First-principles data

DFT (r2SCAN) run on Zr10Hf2YC8O8 (space group No. 12) finished: tensile modulus = 237 GPa
DFT (r2SCAN) run on Al2BeSi34C36 (space group No. 8) finished: tensile modulus = 454 GPa
DFT (r2SCAN) run on NaSc3Ga4Hf2N10 (space group R3m) finished: tensile modulus = 250 GPa
DFT (r2SCAN) run on Be2SiS2Br4 (space group Ibam) finished: tensile modulus = 13 GPa
r²SCAN+rVV10 run on Zr4HfSc7Ca4AsS23 (space group No. 1) finished: tensile modulus = 82 GPa
r²SCAN+rVV10 run on AlBeCdAgS4 (space group No. 7) finished: tensile modulus = 73 GPa
r²SCAN+rVV10 run on K12As4O17 (space group No. 1) finished: tensile modulus = 37 GPa
r²SCAN+rVV10 run on Ba20OTe19 (space group No. 2) finished: tensile modulus = 44 GPa